Computed values

Compound  Symmetry  Case  Method  Remark  Formation energy [eV per atom]  observed
orthorhombic Ti3HfSi4  Pmmm, no. 47  -  PET-MAD-S 1.6 (machine-learned potential)  -  -0.50  -
hexagonal In2Cu3Li  P-6m2, no. 187  -  MACE-MPA-0 (machine-learned potential)  -  0.06  -
alpha-GeTe  R3m  -  rev-vdW-DF2  -  -0.11  formation enthalpy = -33.4 kJ/mol, or -0.173 eV/atom (298 K)
PrFeS3  Pm-3m  -  PET-OMat-S (machine-learned potential)  -  -0.94  -
monoclinic TiSiO4  C2, no. 5  -  DFT-PBEsol  doubtful: it includes the strain energy of another functional's geometry  -2.82  -
6H-SiC  P63mc  started as P63mc  rev-vdW-DF2  -  -0.29  formation enthalpy = -65.2 kJ/mol, or -0.338 eV/atom (6H, 298 K)
CoCuAl4  P4/mmm  -  DFT-PBE  doubtful: it includes the strain energy of another functional's geometry  -0.18  -
K3Ni2F7  I4/mmm  -  PBE+U  -  -2.73  -
Pt3Cu  P-6m2  -  DFT-PBEsol  -  -0.04  -
monoclinic Zr4SSe7  Pm, no. 6  -  rev-vdW-DF2  -  -1.43  -
AuMg  P63/mmc  -  DFT-r2SCAN  -  -0.48  -
monoclinic NiCo2MnB2  Cm, no. 8  -  DFT-PBEsol  -  -0.32  -
tetragonal NbTiHfN3  I4mm, no. 107  -  DFT-PBEsol  doubtful: it includes the strain energy of another functional's geometry  -1.65  -
AlTiTaO6  P42nm  -  MACE-MPA-0+D3(BJ) (machine-learned potential)  -  -3.15  -
PdPtGe  Amm2  -  PET-MAD-S 1.6 (machine-learned potential)  -  -0.47  -
monoclinic MnMgOSe  Pm, no. 6  -  DFT-PBE  -  -1.20  -
cubic Cd3Sb2  Pn-3m, no. 224  -  PET-OMat-S (machine-learned potential)  -  0.08  Cd3Sb2 (phase not stated): formation enthalpy = -4 kcal/mol, or -0.0347 eV/atom
Ga3ScO6  Cm  -  MACE-MPA-0+D3(BJ) (machine-learned potential)  -  -2.50  -
tetragonal NiPtFe3  P4mm, no. 99  -  DFT-PBE  doubtful: it includes the strain energy of another functional's geometry  -0.04  -
monoclinic Al2Fe2MnO7  Cc, no. 9  -  PBE+U  -  -2.44  -
monoclinic Nb2HfGeO8  Cm, no. 8  -  AM05  -  -2.56  -
trigonal ReMo2HfS8  P3m1, no. 156  -  DFT (LDA)  doubtful: it includes the strain energy of another functional's geometry  -1.16  -
orthorhombic Hf2BiKO6  Amm2, no. 38  -  MACE-MPA-0+D3(BJ) (machine-learned potential)  -  -2.93  -
trigonal Nb3Hf3C4  P3m1, no. 156  -  rSCAN  doubtful: it includes the strain energy of another functional's geometry  -0.69  -
BiFeO3  R3c  spins ferromagnetic  DFT-PBEsol  -  -1.21  -
monoclinic SnV5N6  C2/m, no. 12  -  PET-OMat-S (machine-learned potential)  -  -0.58  -
monoclinic HgMg3S3Se  Pm, no. 6  -  DFT-PBEsol  -  -1.07  -
LaAgOS  P4/nmm  -  DFT-PBE  -  -1.98  -
Si2N2O  Cmc21  -  DFT-PBE  -  -1.54  formation enthalpy = -925 kJ/mol (sinoite, 298.15 K)
ReTe2  Pa-3  -  MACE-MPA-0 (machine-learned potential)  doubtful: it includes the strain energy of another functional's geometry  0.20  -
hexagonal GaNaS2  P-6m2, no. 187  -  DFT (LDA)  -  -0.41  -
cubic SnInNi  F-43m, no. 216  -  PET-OMat-S (machine-learned potential)  -  -0.20  -